DFT results

Ba2CaMgN8 [C2] by PBEsol → D(E) averaged from about 0.4 eV below to about 0.4 eV above E_F 0.493 states/eV per atom
V8Al4CN3 [P-3m1] by PBEsol → D(E) averaged from about 0.4 eV below to about 0.4 eV above E_F 0.653 states/eV per atom, G_H 138.9 GPa, E_Hill 335.2 GPa, elastic tensor component C11 358.6 GPa, elastic tensor component C12 76.42 GPa, elastic tensor component C13 123.9 GPa
MoAl5 [P6322], Pd replacing Al (site 3 of 3), sublattice concentration 1/40 by HSE06 → D(E) averaged from about 0.4 eV below to about 0.4 eV above E_F 0.165 states/eV per atom
C11b Ti2Pd, Re replacing Ti, sublattice concentration 1/18 by PBEsol → D(E) averaged from about 0.4 eV below to about 0.4 eV above E_F 0.868 states/eV per atom
Ta4CoSi [I422], neutral missing Ta atom, 24 atoms per supercell by HSE06 → D(E) averaged from about 0.4 eV below to about 0.4 eV above E_F 0.590 states/eV per atom
AgCu2TiS4 [I-42m], Cl replacing S, sublattice concentration 1/16 by r2SCAN+rVV10+SOC → D(E) averaged from about 0.4 eV below to about 0.4 eV above E_F 0.595 states/eV per atom
Hf3ZrN2 [C2/m], neutral missing N atom (next to 5 Hf and 1 Zr), 36 atoms per supercell by HSE06 → D(E) averaged from about 0.4 eV below to about 0.4 eV above E_F 0.476 states/eV per atom
TiZrCN [R3m], Se replacing N, sublattice concentration 1/7 by TPSS → D(E) averaged from about 0.4 eV below to about 0.4 eV above E_F 0.319 states/eV per atom
CaZnSn [F-43m], neutral missing Zn atom, 24 atoms per supercell by PBEsol → D(E) averaged from about 0.4 eV below to about 0.4 eV above E_F 0.269 states/eV per atom
ZrCu4Al8 [Immm], neutral missing Al atom (12-fold site), 26 atoms per supercell by BEEF-vdW → D(E) averaged from about 0.4 eV below to about 0.4 eV above E_F 0.292 states/eV per atom
ZrTaC2 [R-3m] by LDA → D(E) averaged from about 0.4 eV below to about 0.4 eV above E_F 0.275 states/eV per atom
MnFe2Ni [I4/mmm], neutral missing Fe atom, 36 atoms per supercell by PBEsol (remark: doubtful) → D(E) averaged from about 0.4 eV below to about 0.4 eV above E_F 1.006 states/eV per atom, spin polarisation of the electronic states near the Fermi level -23.93 %, M_tot per cell 14.65 μB, largest single-site spin moment (m_max) 2.449 μB
ThMn12 [I4/mmm], Fe replacing Mn (14-fold site), sublattice concentration 1/24 by r2SCAN (remark: doubtful) → D(E) averaged from about 0.4 eV below to about 0.4 eV above E_F 0.844 states/eV per atom, spin polarisation of the electronic states near the Fermi level -14.21 %, M_tot per cell 24.51 μB, largest single-site spin moment (m_max) 3.879 μB
NaCl-type ScSe, Pd replacing Sc, sublattice concentration 1/16 by MS-PBEl → D(E) averaged from about 0.4 eV below to about 0.4 eV above E_F 0.561 states/eV per atom
Hf2TaSnS8 [P3m1], Sb replacing Hf (site 2 of 2), sublattice concentration 1/8 by MS0 → D(E) averaged from about 0.4 eV below to about 0.4 eV above E_F 0.200 states/eV per atom
Au5Cu7 [C2/m], neutral missing Cu atom (site 1 of 4), 36 atoms per supercell by PBEsol → D(E) averaged from about 0.4 eV below to about 0.4 eV above E_F 0.307 states/eV per atom
Y6SiS5 [C2/m] by r2SCAN+D3(BJ)-ATM → D(E) averaged from about 0.4 eV below to about 0.4 eV above E_F 0.359 states/eV per atom
delta-Pd2Al3 [P-3m1] by rev-vdW-DF2 → D(E) averaged from about 0.4 eV below to about 0.4 eV above E_F 0.239 states/eV per atom
BaPd4BiP2 [P4/mmm] by rMS-RPBEl → D(E) averaged from about 0.4 eV below to about 0.4 eV above E_F 0.610 states/eV per atom
LaPdZnGe2 [I-4m2], neutral antisite La on the Pd sublattice, 25 atoms per supercell by r2SCAN+SOC (remark: doubtful: the average over energy may be far from the value at the Fermi level itself, and can even change the other way) → D(E) averaged from about 0.4 eV below to about 0.4 eV above E_F 0.319 states/eV per atom
Ba4Au3Al [Pmm2], neutral missing Ba atom (site 3 of 4), 32 atoms per supercell by r2SCAN → D(E) averaged from about 0.4 eV below to about 0.4 eV above E_F 0.731 states/eV per atom
La2PdGe2 [C2/m] by HSE06 → D(E) averaged from about 0.4 eV below to about 0.4 eV above E_F 0.420 states/eV per atom
RhPdCuIn [F-43m] by MS-PBEl → D(E) averaged from about 0.4 eV below to about 0.4 eV above E_F 0.374 states/eV per atom
TaPt6Ga [P4/mmm], Hf replacing Ta, sublattice concentration 1/4 by r2SCAN → D(E) averaged from about 0.4 eV below to about 0.4 eV above E_F 0.308 states/eV per atom